DFT results

BaCuAuP₄ (#43) by PBEsol (remark: doubtful: the gap is so narrow that the bands may be inverted) → mh* (harmonic average over directions) 0.297 m_0
LuScS₂Br₂, neutral Lu on the Sc site in a sheet, 36-atom simulation cell by r2SCAN → thickness t measured between outermost atomic centres 6.064 Å, avg. 1NN radial relaxation around the defect (+ outward, − inward) 0.068 Å, greatest distance moved by any host atom 0.145 Å
ordered Cs₀.₄Li₀.₆At (010) (#12), thickness t = 4.8 Å by r2SCAN → calculated band gap 4.14 eV
YCu4Zn2 (I4/mmm), (101) surface, 7.8 Å film by r2SCAN → surface energy per unit area 1.59 J m⁻²
wolframite-type InNbO₄, Mo atom occupying an In lattice site, sublattice concentration 1/4 by r2SCAN → total spin magnetic moment of the cell 3 μ_B
YNi₂In (101̄0) (#194), thickness t = 3.8 Å by r2SCAN → DOS near EF (about ±0.2 eV) 0.701 states/eV per atom
Ga₄AlP₃As₂ (112̄0) (#160), thickness t = 5.9 Å by LDA → VBM depth below vacuum 5.53 eV
Ti₂PS₂ (#166) by rVV10 → bulk modulus K 55 GPa
Ta₃Bi₂S₆ (#193), neutral S on the Bi site, 44-atom simulation cell by HSE06 → DOS near EF (about ±0.4 eV) 0.264 states/eV per atom
2H delafossite YCuO₂, Ti atom occupying an Y lattice site, sublattice concentration 1/8 by r2SCAN → length of lattice vector a 3.480 Å, mean dopant-site bond length (CN = 6) 2.122 Å, relative variation of the volume per atom -2.962 %
RhSn4 (Ccce) by r2SCAN → V/N 23.3 Å³/atom
NiAuIn2 (P-3m1), (11-20) surface, 8.3 Å film by MS0 → DOS near EF (about ±0.2 eV) 0.422 states/eV per atom